DFT results

compound & system & theory & remark & core-level Ru 3d5/2 binding energy (from the Fermi level, calibrated to one measured line) [eV] & core-level Ru 3d5/2 binding-energy shift (relative to the substrate's own line) [eV] \\
\hline
uncovered (0001) face of ruthenium & surface Ru atom (bonded to H and 9 Ru, and to S of the adsorbate; 0.1 Å above the adsorbate-free surface's top heavy atom) beside reacted PhSH (split into C6H5S (on Ru) and H (on Ru)), coverage = 0.99/nm2 & RPBE ΔSCF on r²SCAN+rVV10 geometries & its lab check passed, but had no case like this; other products may be lower & 279.79 & -0.20 \\